Simulation summary

amorphous Al2O3 with 7.2 OH/nm², reaction [C5H7O2]* + MoCl5 → Cl* + [C5H7O2]MoCl4* at a full inhibitor layer of acetylacetone (enol) (bound by Hacac + OH* → C5H7O2* + H2O; 3.6 per nm²), less one molecule per cell,, 1.11 nm² surface unit cell, gas-phase pressure of 10 Pa / transition-state theory on optB88-vdW//r²SCAN+rVV10 (remark: not checked against measurements; an unconfirmed saddle; one patch of a glass that a learned potential made; the slab has a lower form; with estimated vibrations) / log10(k/s⁻¹) from the adsorbed state at 400 °C: 0.6
pristine Cu(111), reaction [C5H4N]* + Ru(tmm)(CO)3 → [C5H4N]Ru(tmm)(CO)2* + CO (Ru(tmm)(CO)3 = tricarbonyl(trimethylenemethane)ruthenium) at a full inhibitor layer of pyridine (bound by pyridine → C5H4N* + ½ H2; 4.7 per nm²), 1.48 nm² surface unit cell, gas-phase pressure of 10 Pa / transition-state theory on rev-vdW-DF2//r²SCAN+rVV10 (remark: not checked against measurements; from a constrained structure, not a true saddle; with estimated vibrations) / log10(k/s⁻¹) from the adsorbed state at 250 °C: -18.3 / log10 γ (γ = reaction probability per collision) at 250 °C: -32.8
Mo native oxide, modeled as a-MoO3 with 4.1 OH/nm², reaction Ru(tmm)(CO)3 → Ru(tmm)(CO)2* + CO (Ru(tmm)(CO)3 = tricarbonyl(trimethylenemethane)ruthenium) at a full inhibitor layer of butylphosphonic acid (bound by BuPO3H2 + OH* → PC4H10O3* + H2O; 3.4 per nm²), 1.46 nm² surface unit cell, gas-phase pressure of 10 Pa / transition-state theory on optB88-vdW//r²SCAN+rVV10 (remark: not checked against measurements; from a constrained structure, not a true saddle; one patch of a glass that a learned potential made; with estimated vibrations) / log10(k/s⁻¹) from the adsorbed state at 250 °C: -7.3
amorphous SiO2 with 4.1 OH/nm², reaction Ru(tmm)(CO)3 → Ru(tmm)(CO)2* + CO (Ru(tmm)(CO)3 = tricarbonyl(trimethylenemethane)ruthenium) at a full inhibitor layer of phenol (bound by phenol + OH* → C6H5O* + H2O; 4.1 per nm²), less one molecule per cell,, 1.45 nm² surface unit cell, gas-phase pressure of 10 Pa / transition-state theory on optB88-vdW//r²SCAN+rVV10 (remark: not checked against measurements; from a constrained structure, not a true saddle; one patch of a glass that a learned potential made; the constraint may raise the top; the slab has a lower form; with estimated vibrations) / log10(k/s⁻¹) from the adsorbed state at 250 °C: -14.3